* (001) SnF4 surface, top Sn atom (originally bonded to 6 F) carrying 1 CH3CN, 1.65 nm² slab cell: r²SCAN+rVV10 Bader charge of the Sn atom 2.84 e, total Bader charge of the ligands 0.20 e, outward displacement of the Sn atom 0.05 Å, length of the Sn atom's shortest bond to the surface 2.07 Å, number of the Sn atom's remaining bonds to the surface 5
* GaAl3P4 in P-43m, Sn on P's site, an ordered alloy: DFT-r2SCAN Bader charge of the Sn atom (defect charge +1) -0.97 e, Bader charge of the Sn atom (defect charge -1) -1.65 e